Computed values

## Pd3Cu2Al (space group Cmmm)
DFT (r2SCAN) results
formation energy: -0.5 eV/atom